crystal  symmetry  case  theory  remark  result  experiment
W$_2$B$_3$  Imm2, No. 44  (010)-oriented surface, 12.3 Å film  HISS  -  calculated E$_g$ 0.00 eV  -
CoAsTe  P213  (001) surface, 11.8 Å film  LDA  -  ionization potential 4.86 eV  -
ZnSe  P4$_2$/mnm, No. 136  (110)-oriented surface, 12.1 Å film  r2SCAN+D3(BJ)  doubtful: the cell's symmetry or starting geometry may have kept it from a lower structure  surface formation energy 1.39 J/m^2  ZnSe (F-43m): surface energy 0.6 J/m² ((110) face, fracture energy, fracture experiments)
HfSn$_2$S$_2$Se$_4$  -  2D slab  vdW-DF3-opt1  -  E$_{vac}$ − E$_{CBM}$ 5.77 eV  -
SrIn$_5$  P6/mmm, No. 191  -  r2SCAN  -  E$_{form}$ -0.30 eV per atom  -
InGa$_2$TeSe$_2$  Cm, No. 8  2D slab, 2 layers  LDA  doubtful  E$_{vac}$ − E$_{CBM}$ 4.31 eV  -
TaMoS$_2$Te$_2$  -  $\mathrm{Sc_{Ta}}$ defect in a sheet, 1 in 6  HSE06  -  DOS near E$_F$ (about ±0.4 eV) 0.281 states/eV per atom  -
Ni2RhAl4  I4/mmm  -  r2SCAN+rVV10  -  DOS near E$_F$ (about ±0.4 eV) 0.773 states/eV per atom  -